{"formula": "Ruddlesden-Popper Ba2SnO4", "sg": "I4/mmm", "xc": "DFT-HSE06", "energy of formation [eV per atom]": -2.40}